| formula | method | total energy change from the initial state [eV] |
|---|---|---|
| Si: the Si(001) surface with 2 F and 1 O added, structure ea8d0f | PBEsol | -1.66 |